Computed values

1. BaMgBi₂O₅ [No. 71]: TPSS average electron effective mass 0.34 m_0
2. TlMnSbI₆ [No. 149]: r2SCAN (remark: doubtful: two programs disagree under PBEsol) average electron effective mass 1.23 m_0
3. CsTiTeSe [No. 9]: r2SCAN+SOC (remark: doubtful) average electron effective mass 1.90 m_0
4. Sr₃SSe₂ [No. 71]: r2SCAN (remark: doubtful) average electron effective mass 0.40 m_0